hexagonal Al₂B₂PN₃ (P-6m2) was studied in rVV10 (remark: doubtful: the cell and its end members may not have kept one structure), where its energy of mixing from AlBN2 and AlBP2 in the P-6m2 structure equals 1174 meV/atom.

monoclinic TaSbO₅ (Pm) was studied in BLYP (remark: doubtful), where its volume equals 15 Å³/atom.